Simulation summary

intermetallic CoFe3Ni8 in No. 69 / DFT-r2SCAN / length of lattice vector a 4.951 Å / unit-cell parameter b 7.074 Å / cell parameter along the c axis 14.89 Å / mass per unit volume 8.867 g/cm³ / nearest-neighbor distance averaged over all atoms 2.476 Å / mean nearest-neighbour (NN) distance of cobalt for a coordination number of 12 2.487 Å
α-CuGaO2 / DFT-r2SCAN / length of lattice vector a 2.966 Å / cell parameter along the c axis 17.15 Å / mass per unit volume 6.302 g/cm³ / nearest-neighbor distance averaged over all atoms 1.884 Å / smallest interatomic separation 1.850 Å; vs expt.: a = 2.98, c = 17.1 Å (delafossite), density 6.034 g/cm³ (X-ray)
Mg2GeO4 in No. 74, Bi incorporated on the Ge sublattice, with 12.5% bismuth / DFT-r2SCAN / length of lattice vector a 5.957 Å / unit-cell parameter b 5.934 Å / cell parameter along the c axis 8.395 Å / mean distance between the dopant and its 6 nearest neighbours 2.216 Å / relative change in volume per atom 2.712 %
NbS in P3m1, Y substituting for Nb, 1 in 18 / DFT-r2SCAN / length of lattice vector a 3.319 Å / cell parameter along the c axis 3.329 Å / mean distance between the dopant and its 6 nearest neighbours 2.611 Å / relative change in volume per atom 1.835 %
titanium palladium silicide (TiPdSi) in No. 62, Mn incorporated on the Ti sublattice, with 12.5% manganese / DFT-r2SCAN / length of lattice vector a 6.314 Å / unit-cell parameter b 3.775 Å / cell parameter along the c axis 7.395 Å / mean distance between the dopant and its 15 nearest neighbours 2.944 Å / relative change in volume per atom -0.053 %
intermetallic Mo3Ru in No. 223, Co incorporated on the Ru sublattice, with 25% cobalt / DFT-r2SCAN / length of lattice vector a 4.939 Å / mean distance between the dopant and its 12 nearest neighbours 2.727 Å / relative change in volume per atom -1.084 %
ZrMoSe3Te in No. 156, S incorporated on the Se sublattice (site 3 of 3), sublattice concentration 1/12 / r²SCAN+rVV10 / length of lattice vector a 3.512 Å / cell parameter along the c axis 13.43 Å / mean distance between the dopant and its 3 nearest neighbours 2.502 Å / relative change in volume per atom -0.582 %
In3Al2AsSb4 in No. 5, Bi incorporated on the Sb sublattice (site 3 of 4), sublattice concentration 1/12 / DFT-r2SCAN / length of lattice vector a 6.317 Å / unit-cell parameter b 31.61 Å / cell parameter along the c axis 4.457 Å / mean distance between the dopant and its 4 nearest neighbours 2.746 Å / relative change in volume per atom 0.595 %
B2 PdCu in No. 221, Rh incorporated on the Cu sublattice, sublattice concentration 1/16 / DFT-r2SCAN / length of lattice vector a 2.991 Å / mean distance between the dopant and its 8 nearest neighbours 2.628 Å / relative change in volume per atom 0.731 %
niobium antimonide (Nb3Sb) in No. 223 / DFT-r2SCAN / length of lattice vector a 5.278 Å / mass per unit volume 9.047 g/cm³ / nearest-neighbor distance averaged over all atoms 2.717 Å / mean nearest-neighbour (NN) distance of antimony for a coordination number of 12 2.950 Å; vs expt.: a = 5.264 Å (β-W), density 9.126 g/cm³ (β-W)
SrCa2Au in P4/mmm / DFT-r2SCAN / length of lattice vector a 3.740 Å / cell parameter along the c axis 9.966 Å
InGa3P2As2 in No. 38 / DFT-r2SCAN / length of lattice vector a 4.012 Å / unit-cell parameter b 8.012 Å / cell parameter along the c axis 11.37 Å